First-principles data

Ca3NbVO8 (Cm) by PBEsol (remark: doubtful: the cell and its end members may not have kept one structure) => mixing energy relative to Ca3V2O8 and Ca3Nb2O8 in the C2/m structure 11.49 meV/atom